Simulation summary

TaHfMoS6 (tantalum hafnium molybdenum sulfide) (space group P3m1, no. 156) by rVV10 → elastic constant C33 51.77 GPa, elastic constant C44 9.52 GPa, Poisson's ratio (Hill average) 0.281
MgGe2S2Se (space group I4/mmm, no. 139) by PBEsol (remark: without LO-TO splitting) → highest zone-center phonon frequency 227 cm-1